Calculated properties

r²SCAN gives Y8Ge5As in I-4 a 4s orbital population per As atom (occupied states) of 1.5, an occupied As 4s band center relative to the Fermi level of -11.42 eV, a 4p orbital population per As atom (occupied states) of 3.9 and an occupied As 4p band center relative to the Fermi level of -3.43 eV.
r2SCAN+rVV10 predicts that Y6TiBi2 in P-62m, no. 189 has a 6p orbital population per Bi atom (occupied states) of 3.9 and an occupied Bi 6p band center relative to the Fermi level of -2.87 eV.
r2SCAN+rVV10 gives C20H18N8NiS4 in P-1 a 3d orbital population per Ni atom (occupied states) of 8.7, a band center ε_3d − E_VBM of occupied Ni states of -1.90 eV, a 2p orbital population per C atom (occupied states) of 2.5, a band center ε_2p − E_VBM of occupied C states of -6.22 eV, a 2p orbital population per N atom (occupied states) of 3.3 and a band center ε_2p − E_VBM of occupied N states of -5.85 eV.
r2SCAN+rVV10 predicts that BaSrRh2Ge2 in P4mm has a 5p orbital population per Ba atom (occupied states) of 6.0, an occupied Ba 5p band center relative to the Fermi level of -13.96 eV, a 4d orbital population per Rh atom (occupied states) of 8.4, an occupied Rh 4d band center relative to the Fermi level of -2.83 eV, a 4s orbital population per Ge atom (occupied states) of 1.6 and an occupied Ge 4s band center relative to the Fermi level of -8.74 eV.
r²SCAN gives ErMo2SbO9 in C2/c, no. 15 a 5d orbital population per Er atom (occupied states) of 1.1, a band center ε_5d − E_VBM of occupied Er states of -3.49 eV, a 4d orbital population per Mo atom (occupied states) of 3.4, a band center ε_4d − E_VBM of occupied Mo states of -4.29 eV, a 5s orbital population per Sb atom (occupied states) of 1.5 and a band center ε_5s − E_VBM of occupied Sb states of -5.59 eV.
r²SCAN gives RaZnOS in Cmcm, no. 63 a 3d orbital population per Zn atom (occupied states) of 9.9, a band center ε_3d − E_VBM of occupied Zn states of -5.76 eV, a 2p orbital population per O atom (occupied states) of 5.4, a band center ε_2p − E_VBM of occupied O states of -2.08 eV, a 3p orbital population per S atom (occupied states) of 5.3 and a band center ε_3p − E_VBM of occupied S states of -1.81 eV.
r²SCAN predicts that CsRbCeF6 in P-31c, no. 163 has a 5p orbital population per Cs atom (occupied states) of 6.0, a band center ε_5p − E_VBM of occupied Cs states of -4.07 eV, a 4p orbital population per Rb atom (occupied states) of 6.0, a band center ε_4p − E_VBM of occupied Rb states of -6.58 eV, a 5d orbital population per Ce atom (occupied states) of 1.2 and a band center ε_5d − E_VBM of occupied Ce states of -1.54 eV.
r²SCAN predicts that Y2Ga2Al in P4/mbm, no. 127 has a 3p orbital population per Al atom (occupied states) of 2.2 and an occupied Al 3p band center relative to the Fermi level of -2.56 eV.
r2SCAN+U gives SrCa7Mn6Al2O20 in P1, no. 1 a 3d orbital population per Mn atom (occupied states) of 4.9, a band center ε_3d − E_VBM of occupied Mn states of -3.68 eV, a 3p orbital population per Al atom (occupied states) of 0.8, a band center ε_3p − E_VBM of occupied Al states of -3.61 eV, a 2p orbital population per O atom (occupied states) of 5.2 and a band center ε_2p − E_VBM of occupied O states of -2.86 eV.
r²SCAN predicts that Sr2Zn4AlSn3 in P-4m2, no. 115 has a 5p orbital population per Sn atom (occupied states) of 3.9 and an occupied Sn 5p band center relative to the Fermi level of -2.78 eV.
r²SCAN predicts that Sr2GaRuO6 in Fm-3m, no. 225 has a 4s orbital population per Ga atom (occupied states) of 0.4, a band center ε_4s − E_VBM of occupied Ga states of -7.53 eV, a 4p orbital population per Ga atom (occupied states) of 0.7, a band center ε_4p − E_VBM of occupied Ga states of -5.07 eV, a 4d orbital population per Ru atom (occupied states) of 5.6 and a band center ε_4d − E_VBM of occupied Ru states of -4.53 eV.
r²SCAN predicts that K2(N3)I in P4/mbm, no. 127 has a 3p orbital population per K atom (occupied states) of 6.0, a band center ε_3p − E_VBM of occupied K states of -12.71 eV, a 2p orbital population per N atom (occupied states) of 3.3, a band center ε_2p − E_VBM of occupied N states of -4.13 eV, a 5p orbital population per I atom (occupied states) of 5.7 and a band center ε_5p − E_VBM of occupied I states of -0.97 eV.
r2SCAN+rVV10 predicts that TlAmS2 in R-3m has a 3p orbital population per S atom (occupied states) of 4.5 and an occupied S 3p band center relative to the Fermi level of -2.71 eV.
r²SCAN predicts that Pd8Zn2Se in P4/mmm, no. 123 has a 4d orbital population per Pd atom (occupied states) of 9.4, an occupied Pd 4d band center relative to the Fermi level of -2.59 eV, a 3d orbital population per Zn atom (occupied states) of 10, an occupied Zn 3d band center relative to the Fermi level of -6.83 eV, a 4p orbital population per Se atom (occupied states) of 4.2 and an occupied Se 4p band center relative to the Fermi level of -5.41 eV.
r²SCAN predicts that Pd8AuSe2 in Cm has a 4d orbital population per Pd atom (occupied states) of 9.3, an occupied Pd 4d band center relative to the Fermi level of -2.59 eV, a 5d orbital population per Au atom (occupied states) of 9.8, an occupied Au 5d band center relative to the Fermi level of -3.71 eV, a 4p orbital population per Se atom (occupied states) of 4.1 and an occupied Se 4p band center relative to the Fermi level of -5.73 eV.
r²SCAN predicts that Sc4TaIr5 in P4/mmm, no. 123 has a 3d orbital population per Sc atom (occupied states) of 1.9, an occupied Sc 3d band center relative to the Fermi level of -3.19 eV, a 5d orbital population per Ta atom (occupied states) of 3.8, an occupied Ta 5d band center relative to the Fermi level of -4.15 eV, a 5d orbital population per Ir atom (occupied states) of 8.0 and an occupied Ir 5d band center relative to the Fermi level of -3.45 eV.
r²SCAN predicts that LaZn in Pnma, no. 62 has a 5d orbital population per La atom (occupied states) of 2.5, an occupied La 5d band center relative to the Fermi level of -1.31 eV, a 4f orbital population per La atom (occupied states) of 0.1, an occupied La 4f band center relative to the Fermi level of -0.93 eV, a 3d orbital population per Zn atom (occupied states) of 9.9 and an occupied Zn 3d band center relative to the Fermi level of -7.31 eV.
r²SCAN gives CaMg2Zn9 in R-3m a 3d orbital population per Zn atom (occupied states) of 10 and an occupied Zn 3d band center relative to the Fermi level of -7.92 eV.
r2SCAN+rVV10 predicts that C14H12BF2NO2 in Cc has a 2p orbital population per C atom (occupied states) of 2.7, a band center ε_2p − E_VBM of occupied C states of -5.09 eV, a 1s orbital population per H atom (occupied states) of 0.7, a band center ε_1s − E_VBM of occupied H states of -5.86 eV, a 2p orbital population per B atom (occupied states) of 1.0 and a band center ε_2p − E_VBM of occupied B states of -7.40 eV.
r2SCAN+rVV10 gives NaBaBSe3 in C2/m, no. 12 a 5p orbital population per Ba atom (occupied states) of 6.0, a band center ε_5p − E_VBM of occupied Ba states of -12.76 eV, a 2p orbital population per B atom (occupied states) of 2.3, a 4p orbital population per Se atom (occupied states) of 4.8 and a band center ε_4p − E_VBM of occupied Se states of -2.11 eV.
r2SCAN+rVV10 gives RbLuGeS3 in P21/m, no. 11 a 4p orbital population per Rb atom (occupied states) of 6.0, a band center ε_4p − E_VBM of occupied Rb states of -11.13 eV, a 5d orbital population per Lu atom (occupied states) of 1.9, a 4f orbital population per Lu atom (occupied states) of 14, a band center ε_4f − E_VBM of occupied Lu states of -4.25 eV and a 4s orbital population per Ge atom (occupied states) of 1.6.
r²SCAN gives BaGe4O9 in P321, no. 150 a 5p orbital population per Ba atom (occupied states) of 5.9, a band center ε_5p − E_VBM of occupied Ba states of -10.01 eV, a 4s orbital population per Ge atom (occupied states) of 0.6, a band center ε_4s − E_VBM of occupied Ge states of -7.19 eV, a 4p orbital population per Ge atom (occupied states) of 1.0 and a band center ε_4p − E_VBM of occupied Ge states of -4.02 eV.
r²SCAN gives Sc2Pt2Ga3Al in Cm, no. 8 a 4p orbital population per Ga atom (occupied states) of 2.4, an occupied Ga 4p band center relative to the Fermi level of -3.42 eV, a 3p orbital population per Al atom (occupied states) of 2.3 and an occupied Al 3p band center relative to the Fermi level of -3.54 eV.
r2SCAN+rVV10 gives InRh4Te8 in F-43m, no. 216 a 5s orbital population per In atom (occupied states) of 1.2, an occupied In 5s band center relative to the Fermi level of -6.33 eV, a 5p orbital population per In atom (occupied states) of 1.8, a 4d orbital population per Rh atom (occupied states) of 8.3, an occupied Rh 4d band center relative to the Fermi level of -2.57 eV and a 5s orbital population per Te atom (occupied states) of 1.8.
r²SCAN predicts that HfTiPdCu in P4mm, no. 99 has a 5d orbital population per Hf atom (occupied states) of 3.2, an occupied Hf 5d band center relative to the Fermi level of -1.82 eV, a 3d orbital population per Ti atom (occupied states) of 2.8, an occupied Ti 3d band center relative to the Fermi level of -1.49 eV, a 4d orbital population per Pd atom (occupied states) of 9.3 and an occupied Pd 4d band center relative to the Fermi level of -3.54 eV.
r2SCAN+U gives Cs2LiPuCl6 in Fm-3m, no. 225 a 5p orbital population per Cs atom (occupied states) of 6.0, a band center ε_5p − E_VBM of occupied Cs states of -7.53 eV, a 6d orbital population per Pu atom (occupied states) of 1.9, a 5f orbital population per Pu atom (occupied states) of 5.3, a band center ε_5f − E_VBM of occupied Pu states of -0.53 eV and a 3p orbital population per Cl atom (occupied states) of 5.6.
r2SCAN+rVV10 predicts that C12H11Br2NO4 in P-1, no. 2 has a 2p orbital population per C atom (occupied states) of 2.6, a band center ε_2p − E_VBM of occupied C states of -4.90 eV, a 1s orbital population per H atom (occupied states) of 0.7, a band center ε_1s − E_VBM of occupied H states of -4.78 eV, a 2p orbital population per O atom (occupied states) of 4.5 and a band center ε_2p − E_VBM of occupied O states of -3.27 eV.
r2SCAN+U+rVV10 gives K3NaCr2Cl9 in P-3m1, no. 164 a 3p orbital population per K atom (occupied states) of 6.0, a band center ε_3p − E_VBM of occupied K states of -13.73 eV, a 3d orbital population per Cr atom (occupied states) of 4.5, a band center ε_3d − E_VBM of occupied Cr states of -3.24 eV, a 3p orbital population per Cl atom (occupied states) of 5.6 and a band center ε_3p − E_VBM of occupied Cl states of -3.62 eV.
r²SCAN predicts that La5Ir2AuIn2 in P4/mbm, no. 127 has a 5d orbital population per La atom (occupied states) of 2.1, an occupied La 5d band center relative to the Fermi level of -2.35 eV, a 4f orbital population per La atom (occupied states) of 0.2, an occupied La 4f band center relative to the Fermi level of -2.00 eV, a 5d orbital population per Ir atom (occupied states) of 7.9 and an occupied Ir 5d band center relative to the Fermi level of -2.71 eV.
r²SCAN gives BaIrGa in P63/mmc, no. 194 a 5p orbital population per Ba atom (occupied states) of 5.9, an occupied Ba 5p band center relative to the Fermi level of -13.62 eV, a 5d orbital population per Ir atom (occupied states) of 8.4, an occupied Ir 5d band center relative to the Fermi level of -2.21 eV, a 4s orbital population per Ga atom (occupied states) of 1.4 and an occupied Ga 4s band center relative to the Fermi level of -6.67 eV.
r²SCAN predicts that La3IrPd2 in Cmmm has a 5d orbital population per La atom (occupied states) of 2.1, an occupied La 5d band center relative to the Fermi level of -2.62 eV, a 4f orbital population per La atom (occupied states) of 0.2, an occupied La 4f band center relative to the Fermi level of -2.25 eV, a 5d orbital population per Ir atom (occupied states) of 8.0 and an occupied Ir 5d band center relative to the Fermi level of -2.47 eV.
r²SCAN predicts that Sr2PdZn2 in C2/m, no. 12 has a 4d orbital population per Pd atom (occupied states) of 9.7, an occupied Pd 4d band center relative to the Fermi level of -3.03 eV, a 3d orbital population per Zn atom (occupied states) of 10 and an occupied Zn 3d band center relative to the Fermi level of -7.36 eV.